## SiF2 adsorbed on α-cristobalite SiO2(101) with 4.9 single silanols per nm², coverage 0.61 per nm², intact
rev-vdW-DF2//r²SCAN+rVV10 results
remark: the same calculation in r2SCAN+rVV10 missed its lab check; at best metastable, as a reacted form is lower in r2SCAN+rVV10
adsorption energy, defined as E(adsorbate/surface) − E(surface) − E(free adsorbate): -0.66 eV

## RuO4 adsorbed on fluorinated α-Al2O3(0001), with 15.3 bridging F per nm², coverage 0.73 per nm², intact
RPA@PBEsol//r²SCAN+rVV10 results
remark: not checked against measurements
adsorption energy, defined as E(adsorbate/surface) − E(surface) − E(free adsorbate): -0.21 eV